Compound  Case  Functional  Remark  O 1s binding energy shift without final-state effects, relative to the O average in the defect-free film [eV]  Initial-state O 1s core-level shift (CLS) from the same atom's binding energy in the pristine structure [eV]
amorphous In2O3  O atom (bonded to 4 In; 2.92 Å from the defect) at an O vacancy holding one H (charge +1; as H on metal; the missing O was bonded to 3 In; nearest metals In at 2.1 Å, In at 2.3 Å, In at 3.1 Å, In at 3.7 Å and In at 3.9 Å)  r²SCAN  not checked against measurements; a learned potential made the glass; includes a lasting rearrangement of the glass; without the cell's charged background, about 0.2 eV higher per unit of positive charge; with the core hole its sign may differ  0.49  -0.08
amorphous In-Ga-Zn oxide (In:Ga:Zn = 3:2:1)  O atom (bonded to 4 In; 3.84 Å from the defect) at interstitial H (charge -1; as H on metal; nearest metals In at 1.7 Å, Zn at 2.8 Å, In at 3.1 Å, Ga at 3.2 Å and Ga at 3.2 Å)  r²SCAN  not checked against measurements; a learned potential made the glass; usually not the lowest form at this charge; without the cell's charged background, about 0.2 eV higher per unit of positive charge; with the core hole its sign may differ  -0.56  -0.10